Mn adatom on Mo(110), unreacted with the surface
functional: r2SCAN+rVV10
remark: this method missed its lab check
−E_ads, relative to the free atom (positive for stable adsorption): 3.31 eV

a single In adatom on 4H-SiC(0001), with one H on each top Si atom, unreacted with the surface
functional: r2SCAN+rVV10
remark: this method missed its lab check
−E_ads, relative to the free atom (positive for stable adsorption): 0.35 eV

single Ag adatom on bare rutile TiO2(110), unreacted with the surface
functional: PBEsol
remark: the same calculation in r2SCAN+rVV10 missed its lab check; depends on the slab's thickness
−E_ads, relative to the free atom (positive for stable adsorption): 0.94 eV

a single Pd adatom on monolayer MoSe2, unreacted with the surface
functional: r2SCAN+rVV10
remark: this method missed its lab check
−E_ads, relative to the free atom (positive for stable adsorption): 2.48 eV

single Co adatom on Si(100)-(2×1), with one OH and one H on each dimer, and every OH on the same side of the row, including any reaction with the surface
functional: PBEsol
remark: the same calculation in r2SCAN+rVV10 missed its lab check; an atom lies within the surface; it reacts with the surface, and a lower structure may well be missing
−E_ads, relative to the free atom (positive for stable adsorption): 5.16 eV

a single Ta adatom on β-Si3N4(10-10) with 4.5 NH2 and 4.5 NH per nm², unreacted with the surface
functional: HSE06+D3(BJ)//r2SCAN+rVV10
remark: the same calculation in r2SCAN+rVV10 missed its lab check
−E_ads, relative to the free atom (positive for stable adsorption): 1.90 eV

isolated Zn adatom on NH-terminated TiN(111) (1 ML NH on the sites of the next N layer), unreacted with the surface
functional: RPBE
remark: the same calculation in r2SCAN+rVV10 missed its lab check; an idealized termination
−E_ads, relative to the free atom (positive for stable adsorption): 0.00 eV

single Sb adatom on Ru(0001), with a quarter layer of O in hcp hollows (2×2), unreacted with the surface
functional: RPBE
remark: the same calculation in r2SCAN+rVV10 missed its lab check
−E_ads, relative to the free atom (positive for stable adsorption): 3.32 eV